Calculated properties

We ran SCAN+rVV10 on the (010) surface of CsAsH2 (space group Cm) (11.9 Å film) and found that its electron affinity is 1.5 eV.
When the (0 0 1) face of Br3HgRb (space group C2/m, no. 12) (10.2 Å film) is calculated with PBEsol, the electron affinity is 3.9 eV.
We ran r²SCAN on the (11-20) face of CdS2Se3Zn4 (space group R3m, no. 160) (7.9 Å film) and found that its electron affinity is 3.7 eV.
When the (11-20) face of Cd3S2Se3Zn2 (space group R3m, no. 160) (6.1 Å film) is calculated with optPBE-vdW, the electron affinity is 4.3 eV.
We ran r2SCAN+D3(BJ) on the (1 0 0) face of AgCd2GaO4 (space group I-42m, no. 121) (12.8 Å film) and found that its electron affinity is 6.3 eV.
We ran LDA on the (11-20) face of AsCdInS (space group R3m, no. 160) (6.3 Å film) and found that its electron affinity is 4.5 eV.
When the (1 0 0) face of AuCuRb2Te2 (space group C2/m, no. 12) (8.0 Å film) is calculated with PBEsol, the electron affinity is 2.2 eV.
We ran HSE12s on a (001) film of FeF2 (about 10 Å thick, with Cl for the outermost F) (remark: doubtful: the result may owe much to the strain of another method's geometry) and found that its electron affinity is 3.3 eV.
When the (0001) face of AcAt3 (space group P63/m, no. 176) (12.3 Å film) is calculated with SCAN+rVV10, the electron affinity is 3.1 eV.
When the (1 0 0) face of MgPb4Se5 (space group C2/m, no. 12) (18.3 Å film) is calculated with HSE06, the electron affinity is 3.3 eV.
We ran HISS on the (100) surface of BaI4 (space group P-1) (23.0 Å film) and found that its electron affinity is 4.3 eV.
When the (1 0 1) face of Cl4K2O2Os (space group I4/mmm, no. 139) (5.4 Å film) is calculated with r²SCAN, the electron affinity is 4.4 eV.
When the (0 0 1) face of ordered SnS0.2Se0.8 (space group I4/mmm, no. 139) (14.8 Å film) is calculated with HSE06, the electron affinity is 3.8 eV.
When the (10-10) face of AuCaSb (space group P63mc, no. 186) (4.0 Å film) is calculated with r²SCAN, the electron affinity is 3.4 eV.
When the (1 0 0) face of ordered InP0.8As0.2 (space group I-4, no. 82) (18.7 Å film) is calculated with PBEsol, the electron affinity is 3.9 eV.
When a 2D sheet of SbScSe2Te is calculated with r²SCAN (remark: doubtful), the electron affinity is 3.8 eV.